Computed values

Crystal & Space group & System & lab value & Theory & Remark & Result \\
\hline
Cu3NbSe2S2 & Cmm2 & +1% biaxial strain in the (001) plane, other dimensions held & - & HSE06 & - & theoretical minimum vertical band gap 2.877 eV \\
SnZnO2 & Pm & at 0.5 GPa & - & rev-vdW-DF2 & - & lattice parameter a 4.555 angstrom; lattice constant b 3.309 angstrom; c 5.312 angstrom; calculated density 4.927 g/cm^3; mean NN distance 1.958 angstrom; shortest O–X distance (X in the first shell) 1.911 angstrom \\
hexagonal TlSr$_{2}$AsCl$_{2}$ & P-6m2 & - & - & revPBE & - & DOS within ~0.2 eV of E$_{F}$ 0.654 states/eV per atom \\
B20 MnSi & P213 & - & saturation moment per atom 0.2 μB (magnetization measurement) & PBE & - & net magnetization 0.49 Bohr magnetons per atom \\
cubic Mg$_{4}$Se$_{3}$S & P-43m & - & - & r2SCAN & - & theoretical minimum vertical band gap 3.405 eV \\
rhombohedral Zr$_{2}$Nb$_{2}$MoC$_{5}$ & R-3m & - & - & PET-OMat-S (machine-learned potential) & - & enthalpy of formation -0.56 eV/atom \\
orthorhombic RuCS & Pmn2$_{1}$ & - & - & PBE & - & longest S–X distance (X = first-shell neighbor) 1.774 angstrom \\
Mo$_{3}$Se$_{5}$S & - & free-standing 2D crystal, ε$_{biax}$ = +1.5% in plane & - & r2SCAN+rVV10 & doubtful & ionisation energy 5.83 eV \\